- a free-standing (100) film of 6 cation layers cut from body-centred tetragonal (P42/mnm) ZnO, indexed on a 5.5 × 5.5 × 3.3 Å cell, 2×1 cell, with 2 HF taken up on each face per 36 Å² cell: r2SCAN+rVV10 (remark: not checked against measurements) mean cation–fluorine bond length for 1-fold coordinated surface fluorine 1.86 Å, average Bader charge of surface F bonded to 1 cation -0.76 e, average bond length d_avg of surface F coordinated to 3 metal atoms 2.05 Å, Bader partial charge averaged over surface fluorine atoms bridging 3 cations -0.78 e, average bond length d_avg of surface O coordinated to 3 metal atoms 1.89 Å, Bader partial charge averaged over surface oxygen atoms bridging 3 cations -1.23 e